Computed values

Calculations on a regular Al-O bond near the interface of amorphous-Al$_2$O$_3$-supported orthorhombic HfO$_2$(100) (1.1 Å into the amorphous Al2O3 from interface 1, total charge 0, reaction: Al-O + H2 → Al-H + H-O) with HSE06 (remark: one path at one site in one model; an end point may not be fully relaxed; may include a change elsewhere in the stack; not checked against measurements) yield an IS energy referenced to the separated reactants, neutral site and gas-phase H$_2$ of 2.01 eV and an energy of the final state with respect to the neutral site plus free H$_2$ of 2.13 eV. Calculations on a single O vacancy in the near-interface region of an amorphous SiO$_2$/($\bar{2}$01)-oriented β-Ga$_2$O$_3$ structure (6.1 Å into the β-Ga2O3 from interface 1, total charge 0, reaction: the O vacancy + H2 → 2 H on its cations) with r2SCAN+rVV10 (remark: one path at one site in one model; the H2 is bound to the site; the start is hardly a minimum; not checked against measurements) yield an IS energy referenced to the separated reactants, neutral site and gas-phase H$_2$ of 2.13 eV. With HISS, we obtain for a regular Hf-O bond near the interface of orthorhombic HfO2(100) on amorphous SiO2 (0.6 Å into the orthorhombic HfO2 from interface 1, total charge 0, reaction: Hf-O + H2 → Hf-H + H-O) (remark: one path at one site in one model; not checked against measurements) an IS energy referenced to the separated reactants, neutral site and gas-phase H$_2$ of 0.15 eV, a saddle-point energy relative to the neutral site and H$_2$ at infinite separation of 1.78 eV and an energy of the final state with respect to the neutral site plus free H$_2$ of 0.83 eV. Calculations on a single O vacancy near where Al$_2$O$_3$ meets the In-terminated (001) face of InP (0.1 Å into the amorphous Al2O3 from interface 1, the upper cation-terminated (001) face of InP against Al2O3, total charge 0, reaction: the O vacancy + H2 → 2 H on its cations) with HSE06 (remark: one path at one site in one model; not checked against measurements) yield an IS energy referenced to the separated reactants, neutral site and gas-phase H$_2$ of 0.77 eV and a saddle-point energy relative to the neutral site and H$_2$ at infinite separation of 1.76 eV. Calculations on a regular Si-O bond near the interface of Si4O5N2 on Si(001) (1.4 Å into the amorphous Si4O5N2 from interface 1, total charge 0, reaction: among the atoms of Si-O + H2, a step that breaks H-H and forms Si-H and O-H) with HSE06 (remark: one path at one site in one model; not checked against measurements) yield an IS energy referenced to the separated reactants, neutral site and gas-phase H$_2$ of 0.01 eV.